cubic diamond (carbon), substitutional Co atom, charge -2, spin 3/2, about Td symmetry, nucleus: C with 4 C at 1.54 Å, 4.62 Å from the atom with the most spin, mean of 4 alike / r2SCAN on HSE06 geometries (remark: in a test radical the isotropic part was over 25% off the all-electron value) / ¹³C Fermi contact term a: 2.05 MHz / ¹³C anisotropic hyperfine parameter b (A∥ = a + 2b): 0.14 MHz
H loss from SiH<sub>3</sub>N(CH<sub>3</sub>)<sub>2</sub>* to give SiH<sub>2</sub>N(CH<sub>3</sub>)<sub>2</sub>* and H* on the Si-terminated (10-12) facet of NbSi<sub>2</sub> already carrying 13.7 Si adatoms per nm², slab cell with a surface area of 1.53 nm² / harmonic transition-state theory on RPBE//rev-vdW-DF2 (remark: the surface itself rearranges; the layer has a lower arrangement that the search missed; the barrier may be too high, as the path starts above the reactants' lowest state; may be too fast, as any rise to the separated fragments isn't counted) / log10(k<sub>f</sub>/s⁻¹) at 200 °C: 6.1 / log10(k<sub>f</sub>/s⁻¹) at 300 °C: 7.4 / log10(k<sub>f</sub>/s⁻¹) at 400 °C: 8.3
Ga-Zn-O in the amorphous phase (Ga:Zn at. ratio 2:1), Ga atom (neighbours O at 1.84, 1.90 and 1.91 Å; H at 1.62 Å; nearest metal Ga at 2.86 Å; 1.62 Å from the defect) at an O vacancy holding one H (charge 0; as H on metal; the missing O was bonded to 2 Ga and 1 Zn; nearest metals Ga at 1.7 Å, Ga at 1.9 Å, Zn at 2.0 Å, Zn at 3.1 Å and Ga at 3.3 Å) / DFT (r2SCAN) (remark: not checked against measurements; a learned potential made the glass; it may ionize in a larger cell; this method's Ga and In couplings were 30 to 70% too small in two measured radicals; the isotropic part lacks core polarization; this form is never the stable one in HSE06) / A<sub>iso</sub>(⁶⁹Ga): -98.0 MHz / smallest-magnitude principal component of the ⁶⁹Ga HFC tensor: -80.0 MHz / principal ⁶⁹Ga hyperfine coupling constant of intermediate magnitude: -106 MHz / largest-magnitude principal value of the ⁶⁹Ga hyperfine tensor: -108 MHz
otherwise clean GaN(11-20) surface, reaction NH3(g) + C2H5* → NH2* + C2H6(g) (exchange with a surface group; the molecule's H atom bonds to the surface group's C atom, and the rest of the molecule stays on the surface) at a surface Ga atom, H on an adjacent N, 1.14 nm² surface cell / HSE06-D3(BJ)//r2SCAN+rVV10 (remark: not checked against measurements; the barrier may be largely the molecule's release from another site) / TS energy vs. separated reactants: 0.13 eV / activation energy of the reverse reaction starting from the adsorbed products: 0.26 eV
the aqueous cleavage of the Si-N bond of SiF3-NHSiH3 (a cluster model of silicon nitride) by HF, 2 further explicit waters, etchant at 1 mol/L, associative path / ωB97M-V/SMD//B3LYP-D4 (remark: this method missed its lab check; no saddle was found, so a constrained structure stands in for it) / free energy of the Si–N bond-breaking transition state TS4 relative to the isolated reactants at 25 °C: -5.8 kJ/mol
bare AlN(10-10), ordered monolayer of the carboxylic acid C13H10O2 (R-COOH → RCOO* + H*, R = biphenyl-4-yl, H* on a surface anion), 4.32 molecules per nm², 2 per cell / r2SCAN+rVV10 on rev-vdW-DF2 geometries (remark: not checked against measurements) / SAM formation energy per molecule vs the unfunctionalized surface and gas-phase precursor (negative if exothermic): -4.98 eV
Si-centred dangling bond with mixed Si₂Ge back-bonding in HfO<sub>2</sub>/SiO<sub>2</sub>/Si<sub>0.5</sub>Ge<sub>0.5</sub>(001) strained to Si, 0.6 Å into the Si0.5Ge0.5 from interface 4, the lower (001) face of Si0.5Ge0.5 against SiO2, total charge +1, reaction: Si-H + H in a bond of the channel → bare Si + H2 / hybrid DFT (HSE06) (remark: one path at one site in one model; this method missed its lab check) / reactant-state energy relative to the separated neutral dangling bond, H<sub>2</sub> gas molecule and hole at the top of the Si<sub>0.5</sub>Ge<sub>0.5</sub> valence band: 0.23 eV / activated-complex energy relative to an isolated uncharged dangling bond, H<sub>2</sub> in vacuum and a hole at the Si<sub>0.5</sub>Ge<sub>0.5</sub> valence-band top: 0.96 eV / final-state energy E<sub>FS</sub> measured from the separated neutral dangling bond, gas-phase H<sub>2</sub> and hole at the top of the Si<sub>0.5</sub>Ge<sub>0.5</sub> valence band: 0.62 eV
the aqueous oxidation of the Si-Si bond of Si(SiH3)(OH)2-SiH3 (a cluster model of silicon) by HO2⁻, 6 further explicit waters, etchant at 1 mol/L, multistep oxidation / PBE0-D3(BJ)/SMD//B3LYP-D4 (remark: this method missed its lab check; the change with temperature is unreliable) / log10(k<sub>Eyring</sub>/s⁻¹) per bond at 80 °C with 1 mol/L etchant: 6.3
cubic boron nitride, interstitial Al, [defect] = 1×10²⁰ cm⁻³, q = +1, ignoring scattering from mobile carriers / HSE06 (partly with r2SCAN force constants) + T-matrix and Boltzmann transport (remark: the same calculation in r2SCAN missed its lab check on dopants that give free carriers; the defect's scattering is probably a little low; from a small supercell, whose images affect the defect strongly) / decrease in the lattice contribution to the thermal conductivity at 300 K: 74 % / increase in thermal resistivity at 300 K: 3.1 m K/kW
gaseous Pt(C2Me2)(CO)2⁺, doublet, cation of: (2-butyne)dicarbonylplatinum / ωB97X-D3(BJ) / ZPE: 2.759 eV
amorphous In-Ga-Zn oxide (In:Ga:Zn = 1:3:2), O atom (bonded to 1 Ga and 2 Zn; 2.94 Å from the defect) at an O vacancy (charge +2; the missing O was bonded to 1 In, 1 Ga and 2 Zn; nearest metals Ga at 2.0 Å, Zn at 2.1 Å, Zn at 2.5 Å, In at 2.7 Å and Ga at 3.5 Å) / DFT (r2SCAN) (remark: such values missed their lab check; a learned potential made the glass; includes a lasting rearrangement of the glass) / electric quadrupole coupling constant C_Q of the O-17 nucleus: 4.29 MHz / asymmetry η<sub>Q</sub> of the quadrupole coupling tensor: 0.87
C DB backed by three Si atoms near the interface of SiO<sub>2</sub> with the polar faces of 4H-SiC, interface model 3, 0.8 Å into the 4H-SiC from interface 2, the C face, (000-1), of 4H-SiC against SiO2, total charge 0, reaction: C• + H2 → C-H + H / LC-ωPBE + transition-state theory with a kT/h prefactor (remark: one path at one site in one model; the same calculation in HSE06 missed its lab check) / log10 of the forward rate constant (s⁻¹) from the ZPE-corrected barrier at 125 °C: 10.9 / log10 of the forward rate constant (s⁻¹) from the ZPE-corrected barrier at 400 °C: 12.0 / log10 of the backward rate constant in s⁻¹, including ZPE correction, at 125 °C: 8.3 / log10 of the backward rate constant in s⁻¹, including ZPE correction, at 400 °C: 10.4